ordered Sr0.5Ca0.5Mg2AsP (Cmmm, no. 65) / TPSS (remark: doubtful: the cell and its end members may not have kept one structure) / energy of mixing from SrMg2AsP and CaMg2AsP in the Cmmm structure 1.630 meV/atom